{"formula": "wurtzite CdSe", "sg": "P6_3mc", "case": "Ag_Cd", "xc": "HSE06", "shortest Ag–Se bond length, q = 0 [Å]": 2.61, "distance of the Ag atom from the lattice site, charge 0 [Å]": 0.02, "shortest Ag–Se bond length, q = -1 [Å]": 2.64, "distance of the Ag atom from the lattice site, charge -1 [Å]": 0.02}